Calculated properties

TaSi in P6_3/mmc, no. 194, (0001)-oriented surface, 4.9-Å-thick slab by LDA → surface energy 1.68 J/m2